crystal  symmetry  system  theory  remark  result
orthorhombic Pd<sub>3</sub>Cu<sub>3</sub>In<sub>2</sub>  No. 47  Sn replacing In, 1/8 substitution  r2SCAN  -  lattice parameter a 3.957 Å; length of lattice vector b 3.967 Å; unit cell dimension c 7.612 Å; average distance from the dopant site to its 12 nearest neighbors 2.763 Å; ΔV/V (per-atom volumes) 0.106 %
PdCu3N  Pm-3m  Pb substituting for Pd, 1 in 8  r2SCAN  -  substitution energy 2.25 eV
monoclinic CaNi<sub>5</sub>Al<sub>7</sub>  No. 5  Ga replacing Al (next to 6 Al and 4 Ni), 1/14 substitution  r2SCAN  -  lattice parameter a 9.914 Å; length of lattice vector b 8.436 Å; unit cell dimension c 4.957 Å; average distance from the dopant site to its 10 nearest neighbors 2.602 Å; ΔV/V (per-atom volumes) -0.149 %
RhPt2Ga2  P-3m1  -  PET-OMat-S (machine-learned potential)  -  elastic modulus C<sub>44</sub> 47.99 GPa; ν<sub>H</sub> 0.351; v<sub>L</sub> (polycrystal) 4.227 km/s; S-wave velocity of the polycrystalline material 2.023 km/s; Debye temperature from elastic constants 269.2 K
tetragonal TaNbSn  No. 107  -  PBEsol  -  DOS near E<sub>F</sub> (about ±0.2 eV) 0.482 states/eV per atom; average v<sub>F</sub> 4.592 10⁵ m/s; Hill shear modulus 88.44 GPa; aggregate Young's modulus Y (VRH) 226.5 GPa; elastic modulus C<sub>11</sub> 257.0 GPa; elastic modulus C<sub>12</sub> 139.2 GPa
Ti<sub>2</sub>Nb<sub>2</sub>In  -  (010)-oriented film, ≈11-Å-thick layer with the outermost In substituted by Ga, indices in the ordered crystal's lattice basis  PBEsol  -  mean NN distance 2.676 Å; vertical height h between the lowest and highest atoms 8.738 Å; minimum distance d<sub>min</sub> from a substitution site to any atom in the rest of the slab 2.691 Å
VMoIr6  P-6m2  -  r²SCAN+SOC  -  DOS near E<sub>F</sub> (about ±0.4 eV) 0.535 states/eV per atom
Nb2V3Al  R-3m  neutral Al-on-Nb antisite, 24-atom cell, from the pure elements  MACE-MPA-0 (machine-learned potential)  -  defect formation energy 0.36 eV
Be2Zn3Se5  R3m  (11-20) surface, 5.8 Å film  PBEsol  -  γ<sub>surf</sub> 0.45 J/m2
tetragonal HfNb<sub>5</sub>Mn<sub>4</sub>Ru<sub>2</sub>  No. 107  far configuration  HSE06  doubtful: it includes the strain energy of another functional's geometry  E<sub>int</sub> of the pair (< 0 for attraction) -0.155 eV
orthorhombic SiC (carborundum)  No. 44  neutral Si monovacancy (site 3 of 3), 30 atoms per supercell  PBEsol  -  DOS near E<sub>F</sub> (about ±0.4 eV) 0.133 states/eV per atom
monoclinic Mg<sub>2</sub>Hg<sub>2</sub>TeSe<sub>3</sub>  No. 6  -  r2SCAN  -  average nearest-neighbor distance around Te (CN = 4) 2.776 Å; average nearest-neighbor distance around Se (CN = 4) 2.648 Å